At the r2SCAN+U level, CoFe3V2O10 [P21/c] shows a largest altermagnetic splitting of 0.09 eV, a mean altermagnetic splitting of 0.007 eV and a lead of the best altermagnetic order over the best other of 8.0 meV per magnetic atom.
According to r2SCAN+rVV10, ruthenium(VI) oxide (RuO3) [P21/c] has a density of 5.77 g/cm³, a cohesive energy of 4.63 eV/atom and a states at Fermi level of 0.429 per eV per atom.
Measurements on Cu3Sn (ε) find a formation enthalpy of -31 kJ/mol (298 K). According to r2SCAN, Cu3Sn [Cmcm] has a formation energy of 0.03 eV/atom.
According to r2SCAN+U, LiMgZnCoMn2O8 [Cmc21] (remark: the magnetic order is undecided) has a largest atomic moment of 2.62 μB, a magnetisation of 0.52 T and a lead of parallel spins over the best other order of -1 meV per magnetic atom.
At the r2SCAN+rVV10 level, Zr2CO6 [P-1] shows a volume of 12.4 Å³/atom.
At the r2SCAN+rVV10 level, AgTaSb2S6 [Pbcn] shows a volume of 22.0 Å³/atom.
According to the learned potential PET-MAD, at its own relaxed structure and not DFT's, Al4Ge3 [R-3m] has a volume in a learned potential, at its own relaxed structure of 21.82 Å³ per atom, a formation energy in a learned potential, at its own relaxed structures of 0.070 eV per atom and an energy above rivals in a learned potential, at its own relaxed structures of 70 meV per atom.
At the r2SCAN level, Ru2IrO5 [Pmn21] shows a largest atomic moment of 0.54 μB, a magnetisation of 0.00 T, a size of the spin polarisation at Fermi level of 0.00 % and a lead of parallel spins over the best other order of -11 meV per magnetic atom.